Simulation summary

With DFT (LDA), we obtain for ordered In₀.₂₅Al₀.₆₂₅Ga₀.₁₂₅Te₀.₂₅Se₀.₂₅S₀.₅ (space group Cm, #8) a calculated bandgap energy of 0.24 eV.
Calculations on TiS (space group P-6m2) with DFT (LDA) yield a calculated bandgap energy of 0.00 eV.
With DFT-PBEsol, we obtain for Mo_Ti in Ti-Nb-Cu compound TiNb₂Cu (space group P4mm, #99) (1/8 substitution) a DOS within ~0.4 eV of EF of 0.984 states/eV per atom.
With DFT-PBEsol, we obtain for a (101̄0)-oriented surface of Nb-Pt-Ga compound Nb₂PtGa₃ (space group P6₃/mmc, #194) (slab thickness = 4.5 Å) a calculated bandgap energy of 0.00 eV.
Calculations on a (1 1 0)-oriented surface of Ti-Pd compound Ti₅Pd₃ (space group P4/mmm, #123) (slab thickness = 10.2 Å) with DFT-HSE06 yield a calculated bandgap energy of 0.00 eV.
With DFT-PBEsol, we obtain for a (101̄0)-oriented surface of potassium bismuth sulfide (KBiS₂) (space group P3̄m1, #164) (slab thickness = 3.5 Å) (remark: doubtful) a vacuum work function of 4.98 eV.
Calculations on a (1 1 0)-oriented surface of Ag₂MnCr₂S₆ (silver manganese chromium sulfide) (space group C2/m, #12) (slab thickness = 10.1 Å) with DFT-HSE06 yield a magnetization M of 0.82 μB/atom.
With MACE-MPA-0 (machine-learned potential), we obtain for Hᵢ× in ScCoP (scandium cobalt phosphide) (space group Pnma, #62) (24 atoms per supercell, pure elements as reference) an energy of formation of 0.21 eV.
Calculations on Al substituting for Cd in MgCdI4 (space group R-3m) (1 in 4) with DSH (remark: doubtful: the k-mesh, or the interpolation on it, may be too coarse) yield a calculated energy gap between occupied and unoccupied states of 0.000 eV, a net spin magnetization integrated over the cell of 0.500 μ_B and a highest spin magnetic moment among all atomic sites of 0.164 μ_B.
With DFT-r2SCAN, we obtain for Fe_Mn in Ti₂MnIr₂CoAl₂ (space group P4̄m2, #115) (1/4 substitution) (remark: doubtful) a unit-cell edge length a of 4.236 Å, a c-axis length of 5.976 Å, an average distance from the impurity site to the 8 nearest atoms of 2.582 Å and a volumetric strain based on volume per atom of -0.297 %.
With DFT-HSE06, we obtain for K₂NbRuO₆ (potassium niobium ruthenium oxide) (space group Fm3̄m, #225) a DOS within ~0.4 eV of EF of 0.443 states/eV per atom.
Calculations on the (110) surface of RbAlS2 (space group Ama2) (7.8 Å film) with DFT-r2SCAN yield a mean nearest-neighbour distance of 2.434 Å, a slab thickness between the outermost nuclei of 7.053 Å and a closest atom–atom distance of 2.071 Å.
Calculations on a (0 0 1)-oriented surface of ScIrO₄ (scandium iridium oxide) (space group P2₁/c, #14) (slab thickness = 3.5 Å) with WC yield an electron affinity χ of 5.67 eV.
With DFT-r2SCAN, we obtain for a slab cut parallel to the (100) plane of CaMn₂NP (about 7 Å thick, orientation given in the ordered crystal's axes, with zinc in place of the outermost manganese) a magnetization M of 0.53 μB/atom.
With DFT-r2SCAN, we obtain for Ca4CoNiO6 (space group C2/m) a magnetization M of 0.25 μB/atom.
With HISS, we obtain for a (1 0 0)-oriented surface of Fe-Pt-Ga compound FePt₃Ga (space group C2/c, #15) (slab thickness = 6.5 Å) (remark: doubtful) a spin polarization near the Fermi level of 1.33 %.